compound & symmetry & case & functional & average nearest-neighbor distance [angstrom] & shortest Se–X distance (X in the first shell) [angstrom] & maximum distance from Se to its first-shell neighbors [angstrom] \\
\hline
W4S3Se5 & P3m1 & +2% biaxial strain in the (0001) plane, other dimensions held & PBE+D3(BJ) & 2.487 & 2.538 & 2.548 \\